Pd-Ni compound Pd$_{4}$Ni (space group I4/mmm, No. 139), (001) face, 9.3 Å thick film / PBEsol (remark: doubtful: two programs disagree under PBEsol) / net magnetization 0.39 Bohr magnetons per atom
potassium bismuth selenide KBiSe$_{2}$ (space group R3m, No. 160), neutral Bi vacancy (VBi), 28-atom supercell, elemental reference states / PBEsol / energy of formation 4.30 eV
Sr-Ag-Al compound SrAgAl$_{6}$ (space group P4/mmm, No. 123), neutral Ag vacancy (VAg), 32-atom host supercell / PBEsol / DOS near E$_{F}$ (about ±0.4 eV) 0.297 states/eV per atom
Pt-Mg-Ga compound Pt$_{4}$Mg$_{5}$Ga (space group C2/m, No. 12) / PBEsol / formation energy from the elements -0.66 eV atom⁻¹
Ta2Mo (space group P4/nmm), (100) surface, 8.0 Å film / r2SCAN / avg. NN distance r$_{NN}$ 2.708 Å / slab thickness d between the centres of the outermost atoms 6.200 Å / shortest nearest-neighbor distance 2.649 Å
Rh-Li-Sn compound Rh$_{8}$LiSn$_{15}$ (space group Imm2, No. 44) / LAK / DOS near E$_{F}$ (about ±0.4 eV) 0.372 states/eV per atom
chromium nitride Cr$_{3}$N$_{2}$ (space group R$\bar{3}$c, No. 167) / r2SCAN / computed energy band gap 0.00 eV
Na2AgCl3 (space group I4/mmm) / PET-MAD-S 1.6 (machine-learned potential) / G$_{VRH}$ 14.55 GPa / aggregate Young's modulus Y (VRH) 38.31 GPa / C$_{11}$ 52.12 GPa / C$_{12}$ 30.67 GPa / C$_{13}$ 20.28 GPa / C$_{33}$ 66.12 GPa
Ag$_{3}$PSe$_{4}$ (space group Pmn2$_{1}$, No. 31), Ge dopant on an Ag site (GeAg) (site 2 of 2), 1 in every 12 substituted / HSE06 (remark: doubtful: it includes the strain energy of another functional's geometry) / substitution energy E$_{sub}$ 1.42 eV
alpha-MoB2 (space group P6/mmm), Se substituting for B, 12.5% Se / PBEsol+DMFT / largest long-lived d-shell local moment in the paramagnetic state 0.068 μB / maximum equal-time d-shell moment 1.731 μB
AsS$_{2}$ (space group P2$_{1}$, No. 4), Ga dopant on a S site (GaS) (site 3 of 8), 1 in every 16 substituted / r2SCAN+rVV10 / net spin magnetization integrated over the cell 1 μB / highest spin moment of any atom 0.095 μB
AgCuNiSn (space group Ama2), (010) surface, 4.5 Å film / r2SCAN / DOS near E$_{F}$ (about ±0.2 eV) 0.459 states/eV per atom
Ti-Ta-Mn compound Ti$_{2}$TaMn$_{3}$ (space group P4/mmm, No. 123), (110) face, 6.3 Å thick film / PBEsol / net magnetization 0.53 Bohr magnetons per atom
Sr-Mg compound Sr$_{3}$Mg$_{2}$ (space group P4/mmm, No. 123) / MS1 / DOS near E$_{F}$ (about ±0.4 eV) 0.941 states/eV per atom
Au3In3BiSb2 (space group P3m1), (11-20) surface, 9.3 Å film / PBEsol (remark: doubtful) / DOS near E$_{F}$ (about ±0.2 eV) 0.395 states/eV per atom
Ba8Sb4OH2 (space group I4/mmm), neutral H vacancy, 30-atom cell, from the pure elements / r2SCAN / energy of formation 1.08 eV
InSbSe2 (space group R-3m), (11-20) surface, 10.4 Å film / HSEsol / computed energy band gap 0.00 eV
In$_{2}$AlN$_{2}$As (100) (space group Imm2, No. 44), 3.7 Å thick film / HSE06 / ionisation energy 5.92 eV
La$_{4}$PtSeS$_{2}$ (space group P2/m, No. 10), Br dopant on a S site (BrS) (site 1 of 2), 1 in every 8 substituted / r2SCAN / lattice parameter a 7.420 Å / unit-cell parameter b 4.183 Å / c-axis length 7.485 Å / ⟨d⟩ from the doped site to its 6 NNs 3.075 Å / change in cell volume per atom 0.695 %
Y-Ru-Pt compound Y$_{4}$RuPt$_{3}$ (space group P4/mmm, No. 123), Hf dopant on an Y site (HfY) (14-fold site), 1 in every 16 substituted / r2SCAN / lattice parameter a 3.432 Å / c-axis length 13.94 Å / ⟨d⟩ from the doped site to its 14 NNs 3.102 Å / change in cell volume per atom -0.805 %
RhTeBr (space group C2/m, No. 12), two-dimensional crystal, 3 ML / HSE06+D3 / computed energy band gap 1.68 eV
Ca3Pd2 (space group R-3), neutral Ca-on-Pd antisite, 30-atom cell / HSE06 / DOS near E$_{F}$ (about ±0.4 eV) 0.407 states/eV per atom
Pt-Cu compound Pt$_{7}$Cu (space group Fm$\bar{3}$m, No. 225), Ni dopant on a Pt site (NiPt) (next to 12 Pt), 1 in every 28 substituted / r2SCAN+rVV10 / substitution energy E$_{sub}$ -0.05 eV
Ta$_{4}$AlC$_{3}$ MAX phase, Fe dopant on a Ta site (FeTa) (3-fold site), 12.5% Fe-doped / HISS+SOC / DOS near E$_{F}$ (about ±0.4 eV) 0.181 states/eV per atom
V$_{2}$MoRuCN (space group C2, No. 5) / SevenNet-l3i5 (machine-learned potential) / alloy formation enthalpy from the Imm2 parent compounds Mo$_{3}$RuCN and V$_{3}$RuCN 24.16 meV/atom
Pb3CdS4 (space group Imm2), (100) surface, 8.1 Å film / PBEsol / electron affinity χ 3.41 eV
Ir-Ni-Zn compound IrNi$_{4}$Zn$_{5}$ (space group P4/mmm, No. 123), (110) face, 4.1 Å thick film / BEEF-vdW (remark: doubtful: it includes the strain energy of another functional's geometry) / surface energy σ 1.33 J m-2
ordered SrS$_{0.2}$Se$_{0.8}$ (100) (space group I4/mmm, No. 139), 8.7 Å thick film / HISS / computed energy band gap 3.03 eV
lanthanum yttrium arsenide LaY$_{4}$As$_{5}$ (space group C2/m, No. 12) / rMS-RPBEl / computed energy band gap 0.00 eV
Pd13Au3 (space group Amm2) / PBEsol / lattice parameter a 7.810 Å / unit-cell parameter b 7.830 Å / c-axis length 7.853 Å
CrNi3Mo4B4 (space group Aem2) / PET-OMat-S (machine-learned potential) / G$_{VRH}$ 110.4 GPa / aggregate Young's modulus Y (VRH) 289.7 GPa / maximum zone-centre vibrational frequency of the computational cell 662.6 cm-1 / alloy formation enthalpy from the P4/nbm parent compounds CrMoB and NiMoB 27.09 meV/atom / ν$_{VRH}$ 0.312 / v$_{L}$ (polycrystal) 6.890 km/s
Sb$_{2}$Se$_{2}$Te (space group R$\bar{3}$m, No. 166), Al dopant on a Sb site (AlSb), 1 in every 26 substituted / HSE06+D3(BJ) / computed largest energy gap near the Fermi level 0.706 eV / computed E$_{gap}$ (HOMO-LUMO) 0.706 eV